Computed values

rev-vdW-DF2 gives Ru(C$_{2}$H$_{5}$)(CO)$_{2}$ adsorbed on the Ru (10$\bar{1}$1) facet (remark: some starts fell apart, so it may be short-lived) a Ru-O bond length within the adsorbate of 2.29 Å and a longest C-O bond length within the adsorbate of 1.25 Å.